Calculations on a free-standing (111) film of 6 cation layers cut from polar orthorhombic (Pca21) Hf0.5Zr0.5O2 (polar axis c, Hf and Zr in alternate planes, with 1 × (OH⁻ added on the positive face and H⁺ added on the negative face), doped with 1 Ge for Hf per 45 Å² cell, dopants in the outermost cation layer at the polarization's positive face) with r²SCAN+rVV10 (remark: not checked against measurements) yield a mean Δ bond vector, doped vs undoped, cation layer 1 from the positive end of the polarization of 0.40 Å, a mean Δ bond vector, doped vs undoped, cation layer 2 from the positive end of the polarization of 0.08 Å, a mean Δ bond vector, doped vs undoped, cation layer 3 from the positive end of the polarization of 0.02 Å, a mean Δ bond vector, doped vs undoped, cation layer 4 from the positive end of the polarization of 0.01 Å, a mean Δ bond vector, doped vs undoped, cation layer 5 from the positive end of the polarization of 0.00 Å and a mean Δ bond vector, doped vs undoped, cation layer 6 from the positive end of the polarization of 0.00 Å.